AM05 predicts that monoclinic In4Sn (space group C2/m) (biaxially strained by +0.75% in the (001) plane) has a mean density of states in a window of roughly ±0.2 eV centred on E_F of 0.441 states/eV per atom, an E_strained − E_unstrained of 0.816 meV atom⁻¹ and a direction-averaged in-plane stress σ_ip (positive for tension) of 0.646 GPa.
LDA predicts that tetragonal BaPtZnGa2 (space group I-4m2) has a mean density of states in a window of roughly ±0.2 eV centred on E_F of 0.633 states/eV per atom.
r2SCAN predicts that rhombohedral MgSn5 (space group R32) has a mean density of states in a window of roughly ±0.2 eV centred on E_F of 0.485 states/eV per atom, a Drude plasma energy ħω_p averaged over directions of 7.694 eV, an ω_p (basal plane) of 7.950 eV, an intraband plasma frequency ω_p (E ∥ c) of 7.154 eV, an orientationally averaged ρλ figure of merit of 9.751 10⁻¹⁶ Ω m² and a product of resistivity and electron mean free path in the ab plane of 9.326 10⁻¹⁶ Ω m².
WC predicts that hexagonal Cu3Al5 (space group P-6m2) (cell parameters taken from Ag3Al5) has a mean density of states in a window of roughly ±0.2 eV centred on E_F of 0.348 states/eV per atom.